* Mg2Cd3Se5 (I-4m2), interstitial Cd, in the growth that favours it most: r²SCAN+rVV10 with HSE06 band edges (remark: further charges may be stable) formation energy (EF = Eg/2) 0.69 eV
* double perovskite MgMoO6Sr2 (I4/m, tetragonal), point defect Nb_Mo, at the chemical potential limit most favorable to the defect: r²SCAN with HSE06 band edges formation energy (EF = Eg/2) 0.43 eV
* BaHf(BO3)2 (R-3c), Al on Hf's site, in the growth that favours it most: r²SCAN with HSE06 band edges (remark: further charges may be stable) formation energy (EF = Eg/2) -0.31 eV
* hexagonal HfO9Si3Sr (P-6c2, hexagonal), point defect Nb_Hf, at the chemical potential limit most favorable to the defect: r²SCAN with HSE06 band edges formation energy (EF = Eg/2) -0.38 eV
* KSnO(PO4) (Pna21), Sb on Sn's site, site 4a at 0.25 0.75 0.8, in the growth that favours it most: r²SCAN with HSE06 band edges formation energy (EF = Eg/2) -0.29 eV
* BaLa2Sc2O7 (P42/mnm), La on Ba's site, in the growth that favours it most: r²SCAN with HSE06 band edges (remark: further charges may be stable) formation energy (EF = Eg/2) -0.97 eV
* Sr3CaHf4O12 (Pm), Nb on Hf's site, site 2c at 0.49 0.25 0.97, in the growth that favours it most: r²SCAN with HSE06 band edges (remark: further charges may be stable) formation energy (EF = Eg/2) -0.93 eV
* tetragonal O3SrTi (P4mm, tetragonal), point defect Nb_Ti, at the chemical potential limit most favorable to the defect: r²SCAN with HSE06 band edges (remark: further charges may be stable; By its imaginary polar vibration the perfect crystal would distort at 0 K, and these numbers are for the undistorted form) formation energy (EF = Eg/2) -1.50 eV
* tetragonal BaMoO4, point defect La_Ba, at the chemical potential limit most favorable to the defect: r²SCAN with HSE06 band edges (remark: further charges may be stable) formation energy (EF = Eg/2) -1.09 eV
* Li7TaO6 (R3), Ta on Li's site, site 3a at 0 0 0, in the growth that favours it most: r²SCAN with HSE06 band edges formation energy (EF = Eg/2) 0.95 eV
* Zn2SiO4 (I-42d), Cl on O's site, in the growth that favours it most: r²SCAN with HSE06 band edges formation energy (EF = Eg/2) 1.01 eV
* monoclinic HfMo2O8 (C2/c, monoclinic), point defect F_O, 8f (0.09, 0.11, 0.58), growth conditions giving the lowest defect formation energy: r²SCAN with HSE06 band edges (remark: further charges may be stable) formation energy (EF = Eg/2) 0.03 eV
* La2SiO5 (P21/c), As on Si's site, in the growth that favours it most: r²SCAN with HSE06 band edges formation energy (EF = Eg/2) 0.53 eV
* orthorhombic As2O5, point defect W_As, 4a position, fractional coordinates 0.12, 0.65, 0.9, equilibrated with the crystal's decomposition phases: r²SCAN with HSE06 band edges (remark: further charges may be stable) formation energy (EF = Eg/2) -0.02 eV
* rhombohedral Bi2CaHfO6 (R3, rhombohedral), point defect Nb_Hf, at the chemical potential limit most favorable to the defect: r²SCAN with HSE06 band edges formation energy (EF = Eg/2) -0.17 eV
* monoclinic La2O7Ti2 (P21, monoclinic), point defect La_Ti, 2a (0.47, 0.09, 0.38), allowed μi giving the lowest defect ΔHf: r²SCAN with HSE06 band edges (remark: further charges may be stable) formation energy (EF = Eg/2) 1.72 eV